Calculated properties

## clean Ru(0001) surface, surface Ru atom (bonded to 9 Ru, and to O of the adsorbate; level with the adsorbate-free surface's top heavy atom) beside reacted SOCl2 (split into OS (on Ru) and 2 × Cl (on Ru)), at a coverage of 0.99/nm²
r²SCAN on r²SCAN+rVV10 geometries results
remark: other products may be lower
Ru Bader charge (ground state): 0.24 e
Q_Bader of Ru (final state, incl. core-hole charge): -0.07 e

## 2H-aluminium nitride, K_{Al}
r²SCAN with HSE06 band edges results
remark: a further charge may be stable
highest stable defect charge state: 0.00 e
lowest stable net charge: -2 e

## a 2-atom Ta cluster on Si(100)-(2×1), with one H on each dimer atom, lowest form found, including any reaction with the surface
HSE06+D3(BJ)//r²SCAN+rVV10 results
remark: the same calculation in r2SCAN+rVV10 missed its lab check; it reacts with the surface, and a lower structure may well be missing
−E_form per atom of the adsorbed cluster, relative to isolated adatoms (positive = stable): 0.86 eV
per-atom atomisation energy of the adsorbed cluster into gas-phase atoms, leaving the clean slab: 5.74 eV

## MoO2I2 on Mo(321)
optB88-vdW//rev-vdW-DF2 results
remark: the same calculation in rev-vdW-DF2 missed its lab check on binding energies
Gibbs free energy change on adsorption (harmonic) at 200 °C and 10 Pa: -5.46 eV
Gibbs free energy change on adsorption (harmonic) at 300 °C and 10 Pa: -5.17 eV
Gibbs free energy change on adsorption (harmonic) at 400 °C and 10 Pa: -4.89 eV